Simulation summary

Crystal  Space group  Method  Result
C₂₄H₃₂N₈O₆S₂  P1̄, #2  r²SCAN+rVV10  electrons per atom (filled shells, C 2p) 2.8; band centre from the valence band top (filled shells, C 2p) -5.47 eV; electrons per atom (filled shells, H 1s) 0.6; band centre from the valence band top (filled shells, H 1s) -6.46 eV; electrons per atom (filled shells, O 2p) 4.6; band centre from the valence band top (filled shells, O 2p) -4.41 eV
Li₂CaSiS₄  I4̄2m, #121  DFT (r2SCAN)  electrons per atom (filled shells, Si 3p) 2.2; electrons per atom (filled shells, S 3p) 5.0; band centre from the valence band top (filled shells, S 3p) -2.22 eV
Ag₆HfF₁₂  R3̄, #148  DFT (r2SCAN)  electrons per atom (filled shells, Ag 4d) 9.7; band centre from the Fermi level (filled shells, Ag 4d) -1.68 eV; electrons per atom (filled shells, Hf 5d) 1.5; band centre from the Fermi level (filled shells, Hf 5d) -5.59 eV; electrons per atom (filled shells, F 2p) 5.6; band centre from the Fermi level (filled shells, F 2p) -4.38 eV
Ac₃Cu₂CmO₈  P4mm, #99  r²SCAN+U  electrons per atom (filled shells, Cm 6d) 1.2; band centre from the Fermi level (filled shells, Cm 6d) -2.87 eV; electrons per atom (filled shells, Cm 5f) 7.1; band centre from the Fermi level (filled shells, Cm 5f) -1.12 eV; electrons per atom (filled shells, O 2p) 4.8; band centre from the Fermi level (filled shells, O 2p) -2.31 eV
K₂SrOsO₆  I4/m, #87  DFT (r2SCAN)  electrons per atom (filled shells, K 3p) 6.0; band centre from the valence band top (filled shells, K 3p) -11.91 eV; electrons per atom (filled shells, Os 5d) 4.6; band centre from the valence band top (filled shells, Os 5d) -5.42 eV; electrons per atom (filled shells, O 2p) 4.9; band centre from the valence band top (filled shells, O 2p) -1.92 eV
Cs₃W₂OCl₁₀  I4/mmm, #139  r²SCAN+U+rVV10  electrons per atom (filled shells, Cs 5p) 6.0; band centre from the valence band top (filled shells, Cs 5p) -6.93 eV; electrons per atom (filled shells, W 5d) 3.7; band centre from the valence band top (filled shells, W 5d) -3.81 eV; electrons per atom (filled shells, O 2p) 4.7; band centre from the valence band top (filled shells, O 2p) -5.41 eV
Mg₅P₈  C2/m, #12  DFT (r2SCAN)  electrons per atom (filled shells, P 3p) 4.1; band centre from the valence band top (filled shells, P 3p) -3.27 eV
TiIrAuZn  P4mm, #99  DFT (r2SCAN)  electrons per atom (filled shells, Zn 3d) 10; band centre from the Fermi level (filled shells, Zn 3d) -7.58 eV